| Formula | Case | Method | Length of the new Si-Si bond in the product [Å] | Length of the new H-Si bond in the product [Å] |
|---|---|---|---|---|
| stepped silicon (001)-(2×1) surface, rebonded SB edge structure, all other surface sites capped by H | reaction SiH3Cl(g) → SiH2Cl* + H* (dissociative adsorption) at two neighbouring rebonded atoms at a step's foot (bare Si and bare Si), 4.73 nm² slab cell | r2SCAN+rVV10 | 2.33 | 1.49 |